{"formula": "ScInN2", "sg": "I4_1/amd", "case": "at 7.5 GPa", "xc": "HSE", "computed band gap Eg [eV]": 2.7}
{"formula": "full-Heusler MnRu2Sn", "xc": "HISS", "remark": "not the ground state", "computed band gap Eg [eV]": 0.0}
{"formula": "Zn2SnSiAs4", "sg": "I-4", "xc": "r²SCAN", "computed band gap Eg [eV]": 1.0}
{"formula": "SrMgAu2In2", "sg": "P-3m1", "xc": "GGA-PBEsol", "computed band gap Eg [eV]": 0.0}
{"formula": "Ba2AuP", "sg": "Fm-3m", "xc": "LC-ωPBE", "computed band gap Eg [eV]": 4.8}
{"formula": "AlTaPt2", "sg": "Pmm2", "xc": "MS2", "computed band gap Eg [eV]": 0.0}
{"formula": "AlGe2Sb", "sg": "I-42d", "case": "+1.6% biaxial strain in the (001) plane", "xc": "HSE", "computed band gap Eg [eV]": 0.6}
{"formula": "TaS", "sg": "P-6m2", "xc": "r2SCAN-L", "computed band gap Eg [eV]": 0.0}
{"formula": "Ga3AlP4", "sg": "R3m", "xc": "PBE0", "computed band gap Eg [eV]": 2.9}
{"formula": "AuIn3As2Te2", "sg": "P-4m2", "xc": "LC-ωPBE", "computed band gap Eg [eV]": 4.3}
{"formula": "Rb2AuH5", "sg": "I4mm", "xc": "r²SCAN", "computed band gap Eg [eV]": 1.9}
{"formula": "HfTiN2O", "sg": "I4mm", "case": "+0.8% biaxial strain in the (110) plane", "xc": "mTASK", "computed band gap Eg [eV]": 1.8}